Calculations on gaseous ZnCl(OSiH3) (name: chloro(siloxo)zinc) with G0W0@ωB97X-D3(BJ)//ωB97X-D3(BJ) (remark: not checked against measurements) yield an electron binding energy of occupied level 8, numbered downward from the highest with degenerate levels taken together of 18.7 eV, an electron binding energy of occupied level 9, numbered downward from the highest with degenerate levels taken together of 19.2 eV, an electron binding energy of occupied level 10, numbered downward from the highest with degenerate levels taken together of 25.0 eV and an electron binding energy of occupied level 11, numbered downward from the highest with degenerate levels taken together of 29.9 eV. With G0W0@ωB97X-D3(BJ)//ωB97X-D3(BJ), we obtain for gaseous Sn(NH2)4 (name: tetraamidotin) (remark: not checked against measurements) an electron binding energy of occupied level 8, numbered downward from the highest with degenerate levels taken together of 16.8 eV, an electron binding energy of occupied level 9, numbered downward from the highest with degenerate levels taken together of 25.9 eV and an electron binding energy of occupied level 10, numbered downward from the highest with degenerate levels taken together of 26.5 eV.